## the reactant complex of the gas-phase protolysis Ga(CH3)3 + CH3CH2OH → Ga(CH3CH2O)(CH3)2 + CH4, singlet
ωB97X-D3(BJ) results
H-C bond distance (bond that forms during the reaction): 2.79 Å
MBO(H–C) for the bond formed during the reaction: 0.00